At the GGA-PBE level, Al3PN2 (space group I-4m2) shows an E_f of -0.91 eV atom⁻¹. At the GGA-PBE level, PdAuSnSb (space group P3m1) shows an E_f of -0.31 eV atom⁻¹. At the SCAN level, WGeSi (space group Fdd2) (remark: doubtful: it includes the strain energy of another functional's geometry) shows an E_f of 0.08 eV atom⁻¹. As measured, MgAl2O4 (Fd-3m) has a formation enthalpy of -2299.9 kJ/mol (298 K). At the GGA-PBE level, MgAl2O4 spinel (space group Fd-3m) (remark: doubtful: it includes the strain energy of another functional's geometry) shows an E_f of -2.93 eV atom⁻¹. According to WC, TaWMoIr (space group F-43m) (remark: doubtful: it includes the strain energy of another functional's geometry) has an E_f of -0.08 eV atom⁻¹. At the PET-MAD-S 1.6 (machine-learned potential) level, VMoN2 (space group Imm2) shows an E_f of -0.96 eV atom⁻¹. According to r2SCAN meta-GGA, InB2N2P (space group P3m1) has an E_f of -0.17 eV atom⁻¹. According to GGA-PBEsol, Zr3NbN4 (space group Cmmm) has an E_f of -1.74 eV atom⁻¹. At the PET-OMat-S (machine-learned potential) level, HfTaNb2N4 (space group P4mm) shows an E_f of -1.17 eV atom⁻¹. According to PET-MAD-S 1.6 (machine-learned potential), Ti2CSn MAX phase (space group P6_3/mmc) has an E_f of -0.84 eV atom⁻¹. At the PET-OMat-S (machine-learned potential) level, AgTi3 (space group I4/mmm) shows an E_f of 0.07 eV atom⁻¹. At the r2SCAN meta-GGA level, TiWPtCu (space group P4mm) shows an E_f of -0.18 eV atom⁻¹. At the GGA-PBEsol level, TaVN2 (space group P-6m2) shows an E_f of -1.32 eV atom⁻¹. According to revPBE, CoCuAl3 (space group P3m1) (remark: doubtful: it includes the strain energy of another functional's geometry) has an E_f of -0.36 eV atom⁻¹. Experimentally, Ni2B (I4/mcm) has a formation enthalpy of -63.8 kJ/mol (tetragonal, 298 K). According to DFT-LDA, dinickel boride (space group I4/mcm) has an E_f of -0.36 eV atom⁻¹. According to rSCAN, GaBPSb (space group P3m1) has an E_f of -0.09 eV atom⁻¹.